Calculated properties

crystal	symmetry	case	theory	remark	result
VMnFe4	P-6m2	-	WC	doubtful	largest spin moment on one atom 3.017 μB
vanadium(IV) oxide	Pmc2_1, No. 26	biaxially strained by +4.5% in the (001) plane	revTPSS	not the ground state	largest spin moment on one atom 0.949 μB; energy relative to the unstrained cell 42.35 meV/atom; mean in-plane stress, positive in tension 14.41 GPa
MgNi4O8Sr	I-4m2, No. 119	antiferromagnetic order between adjacent (110) planes	PBEsol	-	largest spin moment on one atom 0.482 μB; energy relative to the ferromagnetic start -95.09 meV per Ni atom
BeCo3O4	P3m1	on the lattice of BeMg3O4	PBEsol	-	largest spin moment on one atom 2.505 μB